r2SCAN+rVV10 gives Fr2ZrSe3 (space group Cmcm) a principal EFG component V_zz at the Fr site of -11.8 ×10²¹ V/m², a quadrupole asymmetry parameter for francium of 0.80, a principal EFG component V_zz at the Zr site of 3.59 ×10²¹ V/m², a quadrupole asymmetry parameter for zirconium of 0.78, a magnitude of the Zr quadrupole coupling constant of 15.3 MHz and a max. NQR freq. (Zr) of 4.19 MHz.
r2SCAN gives MgPd14Al (space group P4/mmm) a principal EFG component V_zz at the Mg site of -0.13 ×10²¹ V/m², a quadrupole asymmetry parameter for magnesium of 0.00, a magnitude of the Mg quadrupole coupling constant of 0.604 MHz, a max. NQR freq. (Mg) of 0.181 MHz, a principal EFG component V_zz at the Al site of -0.37 ×10²¹ V/m² and a quadrupole asymmetry parameter for aluminum of 0.00.
r2SCAN gives CuGaSeS (space group Cc) a principal EFG component V_zz at the Cu site of 1.84 ×10²¹ V/m², a quadrupole asymmetry parameter for copper of 0.62, a magnitude of the Cu quadrupole coupling constant of 9.78 MHz, a max. NQR freq. (Cu) of 5.19 MHz, a principal EFG component V_zz at the Ga site of -0.50 ×10²¹ V/m² and a quadrupole asymmetry parameter for gallium of 0.33.
r2SCAN predicts that Sc3Cu2Ga7 (space group R-3m) has a principal EFG component V_zz at the Cu site of 0.04 ×10²¹ V/m², a quadrupole asymmetry parameter for copper of 0.00, a magnitude of the Cu quadrupole coupling constant of 0.230 MHz and a max. NQR freq. (Cu) of 0.115 MHz.
r2SCAN gives CuMgF5 (space group P21/c) a principal EFG component V_zz at the Cu site of 5.09 ×10²¹ V/m², a quadrupole asymmetry parameter for copper of 0.18, a magnitude of the Cu quadrupole coupling constant of 27.1 MHz, a max. NQR freq. (Cu) of 13.6 MHz, a principal EFG component V_zz at the Mg site of -2.05 ×10²¹ V/m² and a quadrupole asymmetry parameter for magnesium of 0.64.
r2SCAN predicts that Ca8Au2Al (space group C2/m) has a principal EFG component V_zz at the Al site of 0.49 ×10²¹ V/m², a quadrupole asymmetry parameter for aluminum of 0.17, a magnitude of the Al quadrupole coupling constant of 1.75 MHz and a max. NQR freq. (Al) of 0.522 MHz.
r2SCAN predicts that TiNi5Zn2 (space group I4/mmm) has a principal EFG component V_zz at the Ti site of -0.69 ×10²¹ V/m², a quadrupole asymmetry parameter for titanium of 0.00, a magnitude of the Ti quadrupole coupling constant of 4.13 MHz, a max. NQR freq. (Ti) of 0.885 MHz, a principal EFG component V_zz at the Zn site of -1.85 ×10²¹ V/m² and a quadrupole asymmetry parameter for zinc of 0.00.
r2SCAN+U gives CsIn2PuBr6 (space group P1) a principal EFG component V_zz at the Cs site of -5.90 ×10²¹ V/m², a quadrupole asymmetry parameter for cesium of 0.49, a magnitude of the Cs quadrupole coupling constant of 0.489 MHz and a max. NQR freq. (Cs) of 0.102 MHz.
r2SCAN predicts that Cs2NaCuF6 (space group Fm-3m) has a principal EFG component V_zz at the Cs site of 0.00 ×10²¹ V/m², a principal EFG component V_zz at the Na site of 0.00 ×10²¹ V/m², a principal EFG component V_zz at the Cu site of -0.008 ×10²¹ V/m², a quadrupole asymmetry parameter for copper of 0.00, a magnitude of the Cu quadrupole coupling constant of 0.043 MHz and a max. NQR freq. (Cu) of 0.021 MHz.
r2SCAN predicts that ScNiC (space group P4_2/mmc) has a principal EFG component V_zz at the Sc site of -1.19 ×10²¹ V/m², a quadrupole asymmetry parameter for scandium of 0.00, a magnitude of the Sc quadrupole coupling constant of 6.34 MHz, a max. NQR freq. (Sc) of 1.36 MHz, a principal EFG component V_zz at the Ni site of -5.04 ×10²¹ V/m² and a quadrupole asymmetry parameter for nickel of 0.47.
r2SCAN gives MnRhZn (space group Cm) a principal EFG component V_zz at the Zn site of 2.74 ×10²¹ V/m², a quadrupole asymmetry parameter for zinc of 0.61, a magnitude of the Zn quadrupole coupling constant of 8.09 MHz and a max. NQR freq. (Zn) of 2.28 MHz.
r2SCAN+rVV10 gives Sn2GeS4 (space group P21/m) a principal EFG component V_zz at the Ge site of -2.15 ×10²¹ V/m², a quadrupole asymmetry parameter for germanium of 0.38, a magnitude of the Ge quadrupole coupling constant of 10.2 MHz and a max. NQR freq. (Ge) of 1.68 MHz.
r2SCAN+rVV10 predicts that TiS2 (space group P6_3/mmc) has a principal EFG component V_zz at the Ti site of -1.66 ×10²¹ V/m², a quadrupole asymmetry parameter for titanium of 0.00, a magnitude of the Ti quadrupole coupling constant of 9.89 MHz, a max. NQR freq. (Ti) of 2.12 MHz, a principal EFG component V_zz at the S site of -1.28 ×10²¹ V/m² and a quadrupole asymmetry parameter for sulfur of 0.00.
r2SCAN predicts that FrK2PdF5 (space group P4/mbm) has a principal EFG component V_zz at the Fr site of -21.6 ×10²¹ V/m², a quadrupole asymmetry parameter for francium of 0.00, a principal EFG component V_zz at the K site of -1.89 ×10²¹ V/m², a quadrupole asymmetry parameter for potassium of 0.92, a magnitude of the K quadrupole coupling constant of 2.75 MHz and a max. NQR freq. (K) of 1.56 MHz.
r2SCAN predicts that Sc4Co2RuGa (space group R-3m) has a principal EFG component V_zz at the Co site of -1.00 ×10²¹ V/m², a quadrupole asymmetry parameter for cobalt of 0.06, a magnitude of the Co quadrupole coupling constant of 10.2 MHz, a max. NQR freq. (Co) of 2.18 MHz, a principal EFG component V_zz at the Ru site of 3.18 ×10²¹ V/m² and a quadrupole asymmetry parameter for ruthenium of 0.27.
r2SCAN+U gives Mg3MnO4 (space group I4/mmm) a principal EFG component V_zz at the Mn site of 2.61 ×10²¹ V/m², a quadrupole asymmetry parameter for manganese of 0.00, a magnitude of the Mn quadrupole coupling constant of 20.8 MHz and a max. NQR freq. (Mn) of 6.25 MHz.
r2SCAN predicts that Rb2TlAlF6 (space group Fm-3m) has a principal EFG component V_zz at the Rb site of 0.00 ×10²¹ V/m², a principal EFG component V_zz at the Tl site of 0.00 ×10²¹ V/m², a principal EFG component V_zz at the Al site of 0.00 ×10²¹ V/m², a principal EFG component V_zz at the F site of 6.00 ×10²¹ V/m² and a quadrupole asymmetry parameter for fluorine of 0.00.
r2SCAN gives NbNiPd (space group Pmmn) a principal EFG component V_zz at the Nb site of -4.00 ×10²¹ V/m², a quadrupole asymmetry parameter for niobium of 0.73, a magnitude of the Nb quadrupole coupling constant of 31.0 MHz, a max. NQR freq. (Nb) of 4.93 MHz, a principal EFG component V_zz at the Ni site of 2.30 ×10²¹ V/m² and a quadrupole asymmetry parameter for nickel of 0.63.
r2SCAN gives BiPdTeO6 (space group P-31c) a principal EFG component V_zz at the O site of -13.6 ×10²¹ V/m², a quadrupole asymmetry parameter for oxygen of 0.28, a magnitude of the O quadrupole coupling constant of 8.44 MHz and a max. NQR freq. (O) of 2.49 MHz.
r2SCAN predicts that PrPd2Si (space group Pnma) has a principal EFG component V_zz at the Pd site of -7.75 ×10²¹ V/m², a quadrupole asymmetry parameter for palladium of 0.88, a magnitude of the Pd quadrupole coupling constant of 124 MHz, a max. NQR freq. (Pd) of 33.3 MHz, a principal EFG component V_zz at the Si site of 1.90 ×10²¹ V/m² and a quadrupole asymmetry parameter for silicon of 0.94.
r2SCAN gives Y2Rh2CuSi3 (space group Amm2) a principal EFG component V_zz at the Cu site of 3.56 ×10²¹ V/m², a quadrupole asymmetry parameter for copper of 0.42, a magnitude of the Cu quadrupole coupling constant of 18.9 MHz and a max. NQR freq. (Cu) of 9.74 MHz.
r2SCAN gives La3Ru3Al (space group Cmcm) a principal EFG component V_zz at the Al site of 4.23 ×10²¹ V/m², a quadrupole asymmetry parameter for aluminum of 0.51, a magnitude of the Al quadrupole coupling constant of 15.0 MHz and a max. NQR freq. (Al) of 4.30 MHz.
r2SCAN predicts that Sc2SnC (space group P6_3/mmc) has a principal EFG component V_zz at the C site of 0.50 ×10²¹ V/m² and a quadrupole asymmetry parameter for carbon of 0.00.
r2SCAN gives Sr8CoMn2N8 (space group C2/m) a principal EFG component V_zz at the Co site of -2.88 ×10²¹ V/m², a quadrupole asymmetry parameter for cobalt of 0.12, a magnitude of the Co quadrupole coupling constant of 29.2 MHz, a max. NQR freq. (Co) of 6.25 MHz, a principal EFG component V_zz at the Mn site of -2.12 ×10²¹ V/m² and a quadrupole asymmetry parameter for manganese of 0.07.